{"compound": "tetragonal Ga5La4Ca", "space_group": "P4/mmm", "method": "DFT-r2SCAN", "mean Bader charge (Ca) [e]": 1.31, "mean Bader charge (La) [e]": 1.20, "mean Bader charge (Ga) [e]": -1.23}
{"compound": "TbIrSi", "space_group": "Pnma", "method": "DFT-r2SCAN", "remark": "metallic, and in good metals electrons carry most of the heat", "bulk over shear modulus": 2.05, "longitudinal sound speed [km/s]": 4.62, "transverse sound speed [km/s]": 2.51, "mean sound speed [km/s]": 2.80, "Debye temperature [K]": 318, "minimum lattice thermal conductivity [W/(m K)]": 0.78}
{"compound": "triclinic C7H10NO5P", "space_group": "P-1", "method": "r2SCAN+rVV10", "nearest neighbours (P–O) [Å]": 1.51}
{"compound": "BiSc6Se3", "space_group": "P21/m", "method": "DFT-r2SCAN", "states at Fermi level with spin-orbit coupling [per eV per atom]": 0.65}